First-principles data

ordered chalcopyrite ZnSnP₂ was studied in HSE06+D3, where its average volume per atom equals 21.9 Å³/atom.